Task: estimate the GGA-PBEsol result for AgCu₂Au₉ (space group #65).
Answer: heat of formation 0.0 eV/atom

Q: What does DFT-LDA give for a sheet of Pt₂IrS₆ (space group #12) (1-layer) (remark: doubtful: it includes the strain energy of another functional's geometry)?
A: The heat of formation is -0.4 eV/atom.

Q: What does PET-OMat-S (machine-learned potential) give for ZnCd4S2Te3 (space group Cm)?
A: The heat of formation is -0.5 eV/atom.

Task: estimate the MS-PBEl result for Pd₅Y₂Ge₂ (space group #123) (remark: doubtful: it includes the strain energy of another functional's geometry).
Answer: heat of formation -0.9 eV/atom

Task: estimate the r2SCAN meta-GGA result for LaY3Lu2N6 (space group C2).
Answer: heat of formation -1.9 eV/atom

Q: What does BEEF-vdW give for Zn₆AuPt₂ (space group #12) (remark: doubtful: it includes the strain energy of another functional's geometry)?
A: The heat of formation is -0.3 eV/atom.

Q: What does r2SCAN+SOC give for TaTi₃C₃ (space group #63) (remark: doubtful: it includes the strain energy of another functional's geometry)?
A: The heat of formation is -0.9 eV/atom.

Q: What does GGA-PBEsol give for NbTaN₂ (space group #187)?
A: The heat of formation is -1.4 eV/atom.

Task: estimate the GGA-PBEsol result for In₂Sb₄O₈BrCl (space group #139).
Answer: heat of formation -1.4 eV/atom

Q: What does PET-OMat-S (machine-learned potential) give for Sr3Pd7Al2 (space group R-3m)?
A: The heat of formation is -0.8 eV/atom.

Task: estimate the SOGGA result for ZnRaPF (space group #129) (remark: doubtful: it includes the strain energy of another functional's geometry).
Answer: heat of formation -1.8 eV/atom

Q: What does optPBE-vdW give for Na3Ba3As2Bi (space group P-62m) (remark: doubtful: it includes the strain energy of another functional's geometry)?
A: The heat of formation is -0.9 eV/atom.

Task: estimate the BEEF-vdW result for InTi₂S (space group #160) (remark: doubtful: it includes the strain energy of another functional's geometry).
Answer: heat of formation -0.7 eV/atom

Q: What does MACE-MPA-0 (machine-learned potential) give for Al₅Ga₂P₄Sb₃ (space group #160)?
A: The heat of formation is -0.3 eV/atom.

Q: What does SevenNet-l3i5+D3(BJ) (machine-learned potential) give for GaInS₃ (space group #36)?
A: The heat of formation is -0.7 eV/atom.

Task: estimate the PET-OMat-S (machine-learned potential) result for RuMnNbTi (space group #216).
Answer: heat of formation -0.4 eV/atom

Q: What does GGA-PBEsol give for Bi₂Na₅Cs (space group #156)?
A: The heat of formation is -0.4 eV/atom.

Q: What does PET-OMAD-S (machine-learned potential) give for In4AgAu7Bi2Sb2 (space group Cm)?
A: The heat of formation is -0.1 eV/atom.

Task: estimate the r2SCAN meta-GGA result for AuY₂Si₂ (space group #127).
Answer: heat of formation -0.9 eV/atom

Task: estimate the SevenNet-l3i5 (machine-learned potential) result for Al₃NiRh₂ (space group #123).
Answer: heat of formation -1.0 eV/atom

Q: What does PET-OMat-S (machine-learned potential) give for Cr₃Ta₄ (space group #191)?
A: The heat of formation is 0.0 eV/atom.

Task: estimate the GGA-PBEsol result for FeSbSe (space group #14).
Answer: heat of formation -0.4 eV/atom

Task: estimate the r2SCAN+SOC result for WMoGe4 (space group P4/mmm) (remark: doubtful: it includes the strain energy of another functional's geometry).
Answer: heat of formation 0.0 eV/atom

Task: estimate the SCAN result for Ga₂PSb (space group #31) (remark: doubtful: it includes the strain energy of another functional's geometry).
Answer: heat of formation -0.2 eV/atom

Task: estimate the HSE06 hybrid DFT result for Al₃Rh₂Ti (space group #123) (remark: doubtful: it includes the strain energy of another functional's geometry).
Answer: heat of formation -1.0 eV/atom

Q: What does PET-MAD-S 1.6 (machine-learned potential) give for Ta₃As (space group #82)?
A: The heat of formation is -0.4 eV/atom.

Q: What does HSE06 hybrid DFT give for W₄V₈Zr₄CN₇ (space group #42) (remark: doubtful: it includes the strain energy of another functional's geometry)?
A: The heat of formation is -0.8 eV/atom.

Task: estimate the r2SCAN+rVV10 result for CuNi₂Te₂S₄ (space group #8) (remark: doubtful: it includes the strain energy of another functional's geometry).
Answer: heat of formation -0.2 eV/atom

Q: What does PET-MAD-S 1.6 (machine-learned potential) give for Y5Sc4Rh4 (space group I4/m)?
A: The heat of formation is -0.6 eV/atom.

Q: What does GGA-PBEsol give for CdPb₄STe₄ (space group #166)?
A: The heat of formation is -0.4 eV/atom.

Q: What does HSE06 hybrid DFT give for GaNi₂P (space group #14) (remark: doubtful: it includes the strain energy of another functional's geometry)?
A: The heat of formation is -0.5 eV/atom.

Task: estimate the GGA-PBEsol result for α-Cu₂BaSe₂.
Answer: heat of formation -0.9 eV/atom